DFT results

With HSE06-D3(BJ)//r²SCAN+rVV10, we obtain for the reaction WF6 → WF5* + F* (dissociative adsorption) on adsorbate-free MgO(100) (lateral cell area of 1.41 nm²) (remark: not checked against measurements) an adsorption energy of the reactant before it reacts (negative values mean binding) of -2.35 eV, an overall reaction energy, from the separated reactants to the product of -3.33 eV and a reaction energy ΔE, separated reactants → product, at the most favorable site found of -3.84 eV.

With HSE06-D3(BJ)//r²SCAN+rVV10, we obtain for the reaction SiH2Br2(g) → SiH2Br* + Br* (dissociative adsorption) at two neighbouring rebonded atoms at a step's foot (bare Si and bare Si) on stepped Si(001)-(2×1) with rebonded SB steps, H-terminated except at the reaction site (lateral cell area of 4.73 nm²) (remark: not checked against measurements) an adsorption energy of the reactant before it reacts (negative values mean binding) of -0.64 eV and an overall reaction energy, from the separated reactants to the product of -2.96 eV.

With RPBE//r²SCAN+rVV10, we obtain for the reaction O-SiH3* + H2Se → O-SiH2(SeH)* + H2 (co-reactant's ligand exchange; following O-H* + SiH3(NiPr2) → O-SiH3* + HNiPr2; the grafted Si is bonded to one O of the surface) on α-cristobalite SiO2(101) slab with 4.9 single Si–OH groups per square nanometer of surface (lateral cell size 1.63 nm²) (remark: not checked against measurements) a ΔE_ads of the pre-reaction complex (negative when bound) of -0.03 eV, an E_rxn (non-interacting reactants to non-interacting products) of -0.52 eV, an overall reaction energy at the most favourable site found (isolated reactants → isolated products) of -0.58 eV, a ΔE_rxn from separated reactants to products still adsorbed on the surface of -0.51 eV and an energy cost of releasing the product molecule from the surface into the gas phase of -0.01 eV.

Calculations on the etch step (*Ge)3GeCl + HCl(g) → (*Ge)2GeCl2 + *GeH (HCl breaking the Ge-Ge back bond) on H-covered Ge(111) with one adatom bound to each topmost Ge (1.25 nm² slab model) with r²SCAN+rVV10 (remark: not checked against measurements) yield a ΔE_ads prior to reaction (< 0 when bound) of -0.23 eV and an energy of the product state with respect to the non-interacting reactants of 0.47 eV.